Calculations on Ti/Cu(111) (single adatom, B step, triangular microfacet) with RPBE (remark: the same calculation in r2SCAN+rVV10 missed its lab check on barriers) yield a hopping barrier on the upper terrace of 0.024 eV, a hopping barrier along the step's foot of 0.210 eV, a barrier for descending the step by a hop, from its upper edge of 0.733 eV, a Ehrlich-Schwoebel barrier by a hop (descent saddle less terrace saddle) of 0.709 eV, a barrier for descending the step by exchange, from its upper edge of 0.081 eV and a Ehrlich-Schwoebel barrier by exchange (descent saddle less terrace saddle) of 0.057 eV. With r²SCAN+rVV10, we obtain for Zr/Au(111) (single adatom, B step, triangular microfacet) (remark: this method missed its lab check on barriers) a hopping barrier on the upper terrace of 0.086 eV. Calculations on Mn/Ir(100), single adatom at a close-packed step with r²SCAN+rVV10 (remark: this method missed its lab check on barriers) yield a hopping barrier on the upper terrace of 0.745 eV, a hopping barrier along the step's foot of 0.561 eV, a barrier for descending the step by a hop, from its upper edge of 1.110 eV and a Ehrlich-Schwoebel barrier by a hop (descent saddle less terrace saddle) of 0.428 eV.